Simulation summary

[r2SCAN+rVV10] non-crystalline LaAlO3, reaction Al-O + HF → Al-F + H-O of one molecule with one Al-O bond, at one 1.76 Å bond picked for a low transition state, with the attacked Al bonded to 4 O, and the leaving O to 1 Al and 3 La at angles of 84°, 123° and 131° to the bond, in the product (remark: a learned potential made the glass; other bonds change too; the molecule falls apart with no barrier; the attacked bond doesn't fully break): d(Al–O) between the attacked and leaving atoms = 1.86 angstrom, internuclear distance r between the attacked aluminum and the fluorine of the attacking molecule = 1.94 angstrom, internuclear distance r from the transferred H to the F of the attacking molecule = 2.68 angstrom, O(leaving)–H(transferred) distance = 1.01 angstrom